Computed values

According to rev-vdW-DF2, the band of the torsion of OH bonded to Si (one mode per cell) at the reacting site before the step Hf-O-H* + SiH(NMe2)3 → Hf-O-SiH(NMe2)2* + HNMe2 (earlier: HfCl4 binds at O-H and loses Cl as HCl, then H2O replaces the grafted group's Cl with OH, releasing HCl (three times)) on α-cristobalite SiO2(101) with 4.9 single silanols per nm² (1.6 nm² cell) (remark: not checked against measurements) has an infrared intensity I⊥ (per cell, field perpendicular to the surface plane) of 25 km/mol.
At the HSE06 level, carbon on the oxygen site adjacent to carbon on the oxygen site in polar orthorhombic hafnium oxide [#29] (charge -1, spin 1/2, on the O site with 4 Hf at a mean 2.18 Å and the O site with 4 Hf at a mean 2.18 Å, about C1 symmetry, nucleus: Hf with 6 O at 2.03 to 2.86 Å and 2 C at 2.16 to 2.19 Å, 2.19 Å from the atom with the most spin) (remark: hardly checked against measurements for such a metal; the electron may be partly the host's own; the orbital term is left out, and may be large; the isotropic part lacks core polarization) shows an isotropic hyperfine coupling constant of ¹⁷⁷Hf of -13.2 MHz and a ¹⁷⁷Hf anisotropic hyperfine parameter b (A∥ = a + 2b) of -0.71 MHz.
According to harmonic transition-state theory on r2SCAN+rVV10//rev-vdW-DF2, Al(acac)(CH₃)₂* dissociating to Al(acac)(CH₃)* + CH₃* at Ni(111) (acac: acetylacetonate) (remark: the same calculation in rev-vdW-DF2 missed its lab check on barriers; a pose with a barely broken bond is lower; DFT didn't follow the whole path) has a decadic logarithm of the forward rate coefficient in s⁻¹ at 200 °C of 9.8, a decadic logarithm of the forward rate coefficient in s⁻¹ at 300 °C of 10.2 and a decadic logarithm of the forward rate coefficient in s⁻¹ at 400 °C of 10.5.
According to LAK on r2SCAN geometries, an O atom (bonded to 1 In and 2 Ga; 2.56 Å from the defect) at an O vacancy holding one H (charge +1; as H on metal; the missing O was bonded to 1 In, 1 Ga and 1 Zn; nearest metals In at 1.7 Å, Zn at 2.1 Å, Ga at 2.4 Å, In at 3.2 Å and In at 3.4 Å) in amorphous oxide with a metal composition of In:Ga:Zn = 2:3:1 (remark: such values missed their lab check; a learned potential made the glass; includes a lasting rearrangement of the glass) has a C_Q(¹⁷O) of 5.60 MHz.
According to RPBE//rev-vdW-DF2, the β-hydrogen elimination Ru(C2H5)Cp(CO)2* → Ru(C2H4)Cp(CO)2* + H* over Ru(101̄5) precovered with 4.1 C₂H₅ per nm² (1.69 nm² cell) (remark: the reactant is unbound in this method, so this means little) has an activation barrier relative to the adsorbed reactant of 1.23 eV.
At the RPBE//r2SCAN+rVV10 level, the etch step (*As)2(*AsBr)InBr → the surface without it + InBr(g) (InBr leaving; once the site has reacted with 1 Br2) on (110)-oriented InAs with a clean surface (1.57 nm² cell) (remark: not checked against measurements; the saddle covers only part of the step) shows an Ea of 1.91 eV and an effective activation energy Ea,eff (largest uphill climb from any state to a later one, desorption included) of 1.91 eV.
According to r2SCAN on HSE06 geometries, titanium on the hafnium site adjacent to carbon on the oxygen site in ordered Hf₀.₅Zr₀.₅O₂ [#7] (polar orthorhombic phase, Hf and Zr in alternate (001) planes, charge -1, spin 1/2, on the O site with 2 Hf and 1 Zr at a mean 2.11 Å, about C1 symmetry, nucleus: Zr with 6 O at 2.03 to 2.32 Å and 1 C at 2.27 Å, 2.27 Å from the atom with the most spin) (remark: not checked against measurements; this charge is never the stable one) has a ⁹¹Zr nuclear quadrupole coupling constant (NQCC) of 18.1 MHz.
At the PBEsol level, v_Si-mediated S_Si diffusion in β-silicon carbide (path: the lowest for long-range travel, charge +1) (remark: not checked against measurements) shows a migration barrier of 5.85 eV, a migration volume (positive if pressure raises the barrier) of 7.1 Å3, a minimum ∂Em/∂ε_biax over orientations, (001) plane, tensile strain positive of -272 meV/%, a dE_m/dε for in-plane biaxial strain, (001) plane (ε > 0 in tension, max. over orientations) of 117 meV/%, a lowest (signed) strain coefficient of the migration energy among orientations, under uniaxial tension along [110] of -154 meV/% and a maximum strain derivative of the migration barrier over orientations, uniaxial stress along [110] (tensile strain positive) of 153 meV/%.
According to HSE06 on r2SCAN+rVV10 geometries, In-doped antipolar orthorhombic Pbca ZrO₂ with 6.25% In on the cation sites and 1.56% charge-compensating O vacancies on the O sites (clamped to the polar phase's (001) plane at +2% biaxial strain, in its own lowest orientation, one quasi-random Zr30In2O63 cell) (remark: not checked against measurements) has a highest occupied level relative to that of the polar Pca2_1 film, aligned at the anions of -0.08 eV and a CBM position referenced to the CBM of the polar Pca21 film, using anion alignment of -0.07 eV.
According to r2SCAN+rVV10, a Ge dangling bond (backed by three Ge) near the interface of SiO2 on Ge(001) (0.7 Å into the Ge from interface 1, total charge 0, reaction: Ge• + HCl → Ge-Cl + H) (remark: one path at one site in one model; the released atom ends up bonded, not free; an end point may not be fully relaxed; not checked against measurements) has a relative energy of the final state (zero: separated neutral dangling bond and HCl gas molecule) of -0.07 eV.
According to r2SCAN+rVV10, a 6-layer stack of BN in Ab Bc Ab Bc Ca Bc stacking (sites lettered from the bottom, anions in capitals) (remark: not checked against measurements) has a contribution of layer 5 from the bottom to the conduction band minimum of 47 % and a contribution of layer 6 from the bottom to the conduction band minimum of 7 %.
According to B3LYP-D4/C-PCM, aqueous-phase Si–N bond scission by F⁻/NH₄⁺ in the SiN_x model cluster Si(NHSiH₃)₂(OH)-NHSiH₃ (3 further explicit waters, etchant at 1 mol/L, its parts already together, associative path) (remark: this method missed its lab check; ωB97M-V's Si-N barriers are far below those from measured etch rates) has a free energy difference at 25 °C between the two points that fix the ωB97M-V barrier (upper minus lower) of 62.5 kJ/mol.
At the r2SCAN with HSE06 band edges level, rhenium on the aluminum site in ordered Ga₀.₈₇₅Al₀.₁₂₅As [#216] (an ordered alloy) (remark: spin-orbit coupling matters here, and is left out; less sure for a partly filled d or f shell) shows a (0/+1) donor level above the valence band of 0.32 eV and a donor ionization energy (0/+1) of 1.16 eV.
At the LAK on r2SCAN geometries level, a Zn atom (bonded to 4 O at 1.90 to 2.26 Å) in amorphous oxide with a metal composition of In:Ga:Zn = 5:1:3 (defect-free, quenched sample 5) (remark: such values missed their lab check; a learned potential made the glass) shows a C_Q (e²qQ/h) of ⁶⁷Zn of 38.2 MHz.
At the rev-vdW-DF2 level, an ordered monolayer of the phosphonic acid C11H26NO3P (R-PO(OH)2 → RPO3H* + ½ H2, R = 11-aminoundecyl) on unfunctionalized NiAl(110) (3.46 molecules per nm², 2 per cell) shows a number of gauche defects in the tails of 0 per cell, a number of adsorbate–surface bonds averaged over the molecules of 2 per molecule and a mean bonding distance between oxygen in the molecule and aluminum in the surface of 1.89 angstrom.
According to LAK on r2SCAN geometries, a Zn atom (bonded to 4 O; to 5 O without the defect; 3.17 Å from the defect) at an O vacancy (charge +2; the missing O was bonded to 3 In; nearest metals In at 2.3 Å, In at 2.4 Å, In at 2.5 Å, Zn at 3.2 Å and In at 3.4 Å) in amorphous oxide with a metal composition of In:Ga:Zn = 2:1:2 (remark: such values missed their lab check; a learned potential made the glass; includes a lasting rearrangement of the glass) has a C_Q (e²qQ/h) of ⁶⁷Zn of 25.8 MHz.
At the HSE06 level, hydrogen interstitial (H_i) in amorphous In-Mg oxide with In:Mg = 5:1 (145-atom sample no. 4) (remark: a learned potential made the glass; the activation energy is too high, to judge by measurements on In-Ga-Zn oxides) shows a long-range diffusion barrier relative to the most stable site, q = +1 of 1.09 eV.
At the rev-vdW-DF2//r2SCAN+rVV10 level, the reaction O-H* + O-Zr(NMe2)3* → (O)2Zr(NMe2)2* + HNMe2 (later ligand exchange; following O-H* + Zr(NMe2)4 → O-Zr(NMe2)3* + HNMe2; the grafted Zr is bonded to two O and one OH of the surface) on non-crystalline Ta₂O₅ with 4.7 surface OH per nm² (1.27 nm² cell) (remark: not checked against measurements; one patch of a glass that a learned potential made; the proton has already passed before the step; the starting fragment isn't quite the equation's) shows a reaction energy ΔEr to the isolated products of 0.97 eV, a ΔEr to the adsorbed product state, prior to desorption of 0.35 eV and a desorption energy of the gaseous product of 0.61 eV.
At the harmonic transition-state theory on optB88-vdW//rev-vdW-DF2 level, the reaction CoH(PF3)4* → CoH(PF3)3* + PF3* on Co/Si-terminated CoSi(100) precovered with 2.6 N(CH3)2 per nm² (1.56 nm² cell) (remark: the same calculation in rev-vdW-DF2 missed its lab check on clean surfaces' barriers; it may split as it lands; only an estimate, as no saddle converged; may be too fast, as any rise to the separated fragments isn't counted) shows a decadic logarithm of the forward rate coefficient in s⁻¹ at 200 °C of 3.6, a decadic logarithm of the forward rate coefficient in s⁻¹ at 300 °C of 4.9 and a decadic logarithm of the forward rate coefficient in s⁻¹ at 400 °C of 5.8.
According to HSE06, O vacancy near the amorphous La₂O₃/amorphous HfO₂ interface (2.3 Å into the amorphous HfO2 from interface 1, at a site bonded to 3 Hf) (remark: one site in one model) has a spin-only total magnetic moment of the supercell, charge state +2 of 0.00 μ_B and a shortest Hf-Hf distance across the vacancy in charge state +2 of 3.55 angstrom.
According to r2SCAN+rVV10, the etch step (*Ge)GeBr3 + Cl2(g) → *GeCl + GeBr3Cl(g) (Cl2 breaking the last Ge-Ge back bond; once the site has reacted with 2 Br2) on Ge(100)-(2×1), with one Br on each dimer atom (1.28 nm² cell) (remark: not checked against measurements; includes the strain of a crowded layer; may include the relief of strain in an etched pit) has a ΣE(isolated products) − ΣE(isolated reactants) of -3.69 eV.
According to HSE06 on r2SCAN geometries, Si-site Zr impurity at the Frank partial bounding an extrinsic stacking fault in silicon [#227] (Burgers vector 1/3⟨111⟩, line along ⟨110⟩, fault plane (111), core structure: 5/7 ring, with every atom fourfold, one defect per 15.4 Å of line) (remark: the same calculation in r2SCAN missed its lab check) has a segregation energy to the dislocation for charge state 0, sign chosen so that positive means attraction of 2.25 eV.
According to r2SCAN+rVV10//rev-vdW-DF2, the reaction CH2NC* → CH2* + CN* on Si-terminated Mo5Si3(110) (remark: not checked against measurements) has a reaction energy at infinite separation of the adsorbed species of -0.66 eV.
At the r2SCAN-D4/SMD//B3LYP-D4 level, the aqueous cleavage of the Ge-O bond of Ge(OH)3-OH by acid hydrolysis with H3O⁺ (3 further explicit waters, etchant at 1 mol/L, associative path) (remark: this method missed its lab check; probably too high, as the hydronium must stay beside the bond) shows a free energy of the pre-reaction complex with respect to the isolated reactants at 25 °C of 23.5 kJ/mol, a Gibbs free energy of the first transition state (Ge-O bond formation and H transfer) relative to the separated reactants at 25 °C of 36.8 kJ/mol, a G(adduct intermediate) − G(separated reactants) at 25 °C of 35.4 kJ/mol, a free energy of the second transition state (Ge–O bond breaking and hydrogen transfer) with respect to the isolated reactants at 25 °C of 37.0 kJ/mol and a Gibbs free energy of the product complex relative to the separated reactants at 25 °C of 22.0 kJ/mol.
At the LDA level, Pbca HfO₂ doped with 3.12% Sr on the cation sublattice, with 1.56% charge-compensating plus 1.56% uncompensated vacancies on the O sublattice (stress-free, one quasi-random Hf31SrO62 cell) (remark: not checked against measurements) shows a shortest lattice parameter of the pseudocubic cell of 4.954 angstrom, an intermediate-length cell edge in the pseudocubic setting of 5.026 angstrom and a longest edge of the pseudocubic cell of 5.188 angstrom.
According to B3LYP-D4/C-PCM, the second intermediate in the aqueous cleavage of the Si-N bond of Si(NH2)(OH)2-NH2 (a cluster model of silicon nitride) by two HF (3 further explicit waters, etchant at 1 mol/L, its parts already together, associative path; at this point: adduct) has a length of the Si–N bond to the leaving group of 1.939 angstrom, an interatomic distance between Si and F in the new bond of 1.645 angstrom and an entering group–reaction centre–leaving group bond angle of 87 °.
According to r2SCAN + one-dimensional multiphonon theory with HSE06 coupling, a missing gallium atom adjacent to sulfur on the nitrogen site in gallium nitride (net spin 2 μB at charge 0 and 1 μB at charge -1) (remark: the carrier moves to other atoms on the way, and a lower barrier may exist; other routes probably dominate; such values missed their lab check badly, and real capture can be far faster) has a direct non-radiative multiphonon capture cross-section for holes at 300 K, defect initially in charge state -1 of 1.5e-17 cm².
At the HSE06 on r2SCAN geometries level, an O atom (bonded to 1 In, 1 Ga and 2 Zn; 3.38 Å from the defect) at an O vacancy (charge +2; the missing O was bonded to 4 Zn; nearest metals Zn at 2.0 Å, Zn at 2.1 Å, Zn at 2.1 Å, Zn at 2.3 Å and Ga at 3.3 Å) in amorphous oxide with a metal composition of In:Ga:Zn = 5:1:6 (remark: such values missed their lab check; a learned potential made the glass; the sign means little, as η is near 1) shows a C_Q(¹⁷O) of 1.29 MHz.
At the PBEsol level, Sn diffusion along the coincidence interface of Cu(111) with bcc Ta(110) (matched at 14:10 surface cells, rotated by 10.2°, Ta strained by 3.1% and -2.7%) (remark: the same calculation in r2SCAN missed its lab check; an idealized interface; may depend on the cell's width) shows a Sn_Cu–V_Cu pair migration barrier along [1̄01] of 1.36 eV and a Sn_Cu–V_Cu pair migration barrier along [12̄1] of 1.36 eV.
At the LC-ωPBE-D3(BJ)/SMD//B3LYP-D4 level, aqueous-phase Si–H bond breaking induced by the OH⁻ ion in the Si native-oxide model cluster Si(OSiH₃)₃–H (3 further explicit waters, etchant at 1 mol/L, associative path) (remark: this method missed its lab check; in ωB97M-V/SMD it lies below a neighboring minimum, so is no barrier from that side) shows a G_rel of the 3rd TS (H transfer, T = 25 °C, zero at separated reactants) of 21.5 kJ/mol.
According to ωB97X-D3(BJ), the gas-phase oxidative addition Rh(C2H4)Cp + GeH4 → RhH(C2H4)(GeH3)Cp has a ΔS of reaction at 1 bar and 298 K of -146.6 J/(mol K) and a ZPE correction to ΔH_rxn of 11.7 kJ/mol.
According to LAK with a full core hole on r2SCAN geometries, an O atom (neighbours Ga at 1.88 Å (which has 4 O), Zn at 1.97 Å (4 O), Zn at 2.08 Å (4 O), In at 2.18 Å (6 O)) in amorphous In-Ga-Zn oxide (In:Ga:Zn = 4:2:3) (defect-free, quenched sample 5, 1 eV broadening, energy scale calibrated to ZnO's measured peak) (remark: such values missed their lab check; a learned potential made the glass) has an O K-edge absorption threshold (taken at a cross-section of 0.25 Mb) of 532.48 eV, an O K-edge XAS intensity-weighted average energy (IWAE, 528–548 eV) of 538.51 eV, an energy of the 1st of 3 peaks in the oxygen K-edge X-ray absorption spectrum of 534.5 eV, a photon energy of O K-edge absorption peak 2 of 3 of 537.5 eV and an O K-edge absorption peak energy (3rd of 3 peaks) of 543.4 eV.